{"formula": "RuRhCrFeP4", "sg": "Pm", "xc": "PBEsol", "mean bond length at the Fe site for 10-fold coordination [Å]": 2.495, "mean bond length at the Cr site for 10-fold coordination [Å]": 2.497}
{"formula": "Be4FeRu3Si4", "sg": "Imm2", "xc": "r²SCAN", "mean bond length at the Fe site for 10-fold coordination [Å]": 2.416}